Computed values

At the rev-vdW-DF2 level, Sc2CI2 in P-3m1 shows a calculated energy gap of 0.00 eV.